First-principles data

Within LDA, a (010) slab of SrNiF4 in Cmc2_1 (film 21.5 angstroms in thickness) (remark: not the ground state) is found to have an ionization energy of 5.24 eV.

Within r2SCAN, the (001) surface of V2TiO5 in Cmcm (9.7 Å film) is found to have an ionization energy of 3.83 eV.

Within rVV10, a sheet of Sb2Te5 in C2/m (2 layers) is found to have an ionization energy of 5.08 eV.

A (11-20) slab of KBiSSe in R3m (film 8.3 angstroms in thickness) was studied in r2SCAN, where its ionization energy equals 4.60 eV.

Within r²SCAN+SOC, a (100) slab of FrTl2Cl3 in I4/mmm (film 4.7 angstroms in thickness) is found to have an ionization energy of 5.76 eV.

Within r2SCAN, a (010) slab of CaO2 in Pna2_1 (film 3.6 angstroms in thickness) is found to have an ionization energy of 5.57 eV.

A (100) slab of Pb4SnTe5 in I4/mmm (film 4.5 angstroms in thickness) was studied in r2SCAN, where its ionization energy equals 4.73 eV.

A (110) slab of LaTaN2O in Pmc2_1 (film 9.9 angstroms in thickness) was studied in HSE06, where its ionization energy equals 6.14 eV.

Within HISS+SOC, a (11-20) slab of PbVAsO6 in P312 (film 10.0 angstroms in thickness) is found to have an ionization energy of 8.18 eV.

A sheet of HfSSe in C2/m (2 layers) was studied in r2SCAN, where its ionization energy equals 6.13 eV.

Within r2SCAN, a (110) slab of ScSeS in P-1 (film 11.5 angstroms in thickness) is found to have an ionization energy of 6.19 eV.

Within PBEsol, a (11-20) slab of TlCrVI6 in P312 (film 14.2 angstroms in thickness) is found to have an ionization energy of 4.91 eV.

Within PBEsol+D3(BJ), a freestanding sheet of BaSbSe2F in P2_1/c (2-layer stack) is found to have an ionization energy of 5.57 eV.

Within LDA, a (100) slab of Rb2CuAuCl6 in I4/mmm (film 14.0 angstroms in thickness) is found to have an ionization energy of 6.21 eV.

Within PBEsol, a (100) slab of stishovite (SiO2) in P4_2/mnm (film 4.2 angstroms in thickness) is found to have an ionization energy of 8.90 eV. In the lab, SiO2 (amorphous) shows an ionisation energy of 9.4 eV.

A (11-20) slab of ZnHfN2 in R-3m (film 5.0 angstroms in thickness) was studied in HSE06, where its ionization energy equals 4.50 eV.

A (110) slab of RaTe in Fm-3m (film 12.6 angstroms in thickness) was studied in r2SCAN, where its ionization energy equals 3.91 eV.

A (100) slab of AgZn2BO4 in I-42m (film 9.5 angstroms in thickness) was studied in LDA, where its ionization energy equals 6.67 eV.

A (001) slab of KNaZnSe2 (approximately 8 Å thick, indexed in the unit cell of the ordered structure) was studied in HISS, where its ionization energy equals 5.50 eV.

Within AM05, a (110) slab of double perovskite Ba2YNbO6 (film 11.9 angstroms in thickness) is found to have an ionization energy of 4.93 eV.

A (100) slab of GaAl4Sb5 in I-4m2 (film 4.4 angstroms in thickness) was studied in TASK, where its ionization energy equals 5.33 eV.

Within HSE06, a (100) slab of CuTa2O6 in P-1 (film 14.6 angstroms in thickness) (remark: not the ground state) is found to have an ionization energy of 7.29 eV.

The (001) surface of Ag2TeO3 in P21/c (3.6 Å film) was studied in HSE06, where its ionization energy equals 5.32 eV.

A (100) slab of CsAuS in Cmcm (film 10.4 angstroms in thickness) was studied in HSE06, where its ionization energy equals 4.43 eV.

Within EV93, a (100) film of Sr2ZnPAs (about 14 Å thick (on the ordered crystal's own axes), with N for the outermost P) is found to have an ionization energy of 2.28 eV.

A freestanding sheet of Si2Te2I in P-1 (4-layer stack) was studied in SCAN, where its ionization energy equals 5.06 eV.

Within r²SCAN+D3(BJ)-ATM, a (100) slab of RbNbAsO5Cl in P4/nmm (film 10.0 angstroms in thickness) is found to have an ionization energy of 7.69 eV.

Within BEEF-vdW, a (101) slab of Cu2O in P4_32_12 (film 7.0 angstroms in thickness) (remark: doubtful: the cells may differ in a second way, such as a distortion that only some of them made, so their differences needn't come from the stated change) is found to have an ionization energy of 5.25 eV. When Cu2O (Pn-3m) is measured, the ionisation energy is 5.15 eV (photoemission threshold).

A (001) slab of Ba2MgO3 in C2/c (film 12.5 angstroms in thickness) was studied in HSE06, where its ionization energy equals 4.94 eV.

Within PBEsol, a (010) slab of AuGaTe3 in P-1 (film 12.8 angstroms in thickness) is found to have an ionization energy of 4.61 eV.

A (001) slab of HfSnO4 (approximately 10 Å thick, indexed in the unit cell of the ordered structure) was studied in r2SCAN, where its ionization energy equals 7.06 eV.

A (001) slab of KHgSe (roughly 7 angstroms thick, using the ordered phase's crystallographic axes, outermost potassium atoms replaced by rubidium) was studied in optB88-vdW, where its ionization energy equals 2.88 eV.